a free-standing (100) film of 6 cation layers cut from antipolar orthorhombic (Pbca) HfO2, indexed on a 10.0 × 5.2 × 5.0 Å cell, with 1 HCl taken up on each face per 26 Å² cell; LDA on r2SCAN+rVV10 geometries (remark: not checked against measurements); surface energy (mean of both faces, relative to the crystal and free HCl at 0 K): 0.77 J/m2; energy relative to the bulk monoclinic (P21/c) phase and free HCl at 0 K: 239.7 meV per cation; energy of the crystal that it was cut from relative to the bulk monoclinic (P21/c) phase: 28.9 meV per cation; energy change from the bare film (per HCl taken up, negative if favorable): -2.294 eV
slab model of the orthorhombic Pca21 Hf0.5Zr0.5O2 (001) surface (free-standing, 6 cation layers), polar axis c, Hf and Zr in alternate planes, with 1 × (O replaced by N on the positive face and O replaced by F on the negative face) per 26 Å² cell; r2SCAN on r2SCAN+rVV10 geometries (remark: not checked against measurements); surface energy (mean of both faces, relative to the crystal and free HF and NH3 and H2O at 0 K): 2.29 J/m2; energy relative to the bulk monoclinic (P21/c) phase and free HF and NH3 and H2O at 0 K: 686.4 meV per cation; energy of the crystal that it was cut from relative to the bulk monoclinic (P21/c) phase: 55.3 meV per cation; vacuum level at the polarization's positive face minus that at its negative face: 0.43 eV
a free-standing (001) film of 6 cation layers cut from monoclinic (P21/c) ZrO2, with 2 × (O added as a peroxide) on each face per 27 Å² cell; LDA on r2SCAN+rVV10 geometries (remark: not checked against measurements); surface energy (mean of both faces, relative to the crystal and free O2 at 0 K): 1.66 J/m2; energy relative to the bulk monoclinic (P21/c) phase and free O2 at 0 K: 464.8 meV per cation; energy change from the bare film (per O added as a peroxide, taking up O2, negative if favorable): -0.147 eV; magnitude of the difference between its faces' vacuum levels: 0.00 eV
free-standing SnO2(001) thin film (rutile, P42/mnm, 8 cation layers), nothing adsorbed on either face; one-shot HSE06 on r2SCAN+rVV10 orbitals and geometries (remark: not checked against measurements); surface energy (mean of both faces): 2.04 J/m2; energy relative to the bulk rutile (P42/mnm) phase: 717.8 meV per cation
a free-standing (110) film of 16 cation layers cut from zinc blende (F-43m) GaN, indexed on a 4.5 × 4.5 × 4.5 Å cell, bare; r2SCAN+rVV10 (remark: not checked against measurements); surface energy (mean of both faces): 2.26 J/m2; energy relative to the bulk wurtzite (P63mc) phase: 266.0 meV per cation; energy of the crystal that it was cut from relative to the bulk wurtzite (P63mc) phase: 13.6 meV per cation; magnitude of the difference between its faces' vacuum levels: 0.00 eV
freestanding anatase (I41/amd) TiO2 (112) slab with 4 cation layers, nothing adsorbed on either face; r2SCAN+rVV10 (remark: not checked against measurements); surface energy (mean of both faces): 1.17 J/m2; magnitude of the difference between its faces' vacuum levels: 0.00 eV
unsupported 5-cation-layer slab model of the (111) surface of cubic fluorite CeO2 (Fm-3m), double-sided H2O adsorption, 1 per side per 51 Å² cell; one-shot HSE06 on r2SCAN+rVV10 orbitals and geometries (remark: the same calculation in r2SCAN+rVV10 missed its lab check); surface energy (mean of both faces, relative to the crystal and free H2O at 0 K): 0.65 J/m2; energy change from the bare film (per H2O taken up, negative if favorable): -0.492 eV
substrate-free (-201) film of beta-Ga2O3 (C2/m) made up of 6 cationic layers, indexing cell 12.2 × 3.0 × 5.8 Å, surface cell 2×1, HF coverage per face: 4 per 45 Å²; LDA on r2SCAN+rVV10 geometries (remark: not checked against measurements); surface energy (mean of both faces, relative to the crystal and free HF at 0 K): -1.13 J/m2; energy relative to the bulk β (C2/m) phase and free HF at 0 K: -263.9 meV per cation; energy change from the bare film (per HF taken up, negative if favorable): -1.544 eV